DFT results

TaNbN (112̄0) surface (P3m1), 4.6 Å thick film by AM05 -> work function 3.0 eV
TiMoN₂ (101̄0) surface (P3̄m1), 5.0 Å thick film by GGA-PBE -> work function 4.3 eV
carbon, ultrathin sheet, with +1.5% equibiaxial strain applied in the sheet plane by RPBE -> work function 4.4 eV
NbV (Cmmm), (010) surface, 9.3 Å film by GGA-PBE -> work function 4.5 eV